Simulation summary

Crystal	Space group	Theory	Energy of mixing from CaSnS2 and CaSnSe2 in the P4/mmm structure [meV/atom]
Ca2 S1 Se3 Sn2	I4/mmm	B3PW91	3.893
Ca1 S1 Se1 Sn1	I-4m2	HSE	9.332
Ca2 S3 Se1 Sn2	I4/mmm	WC	4.079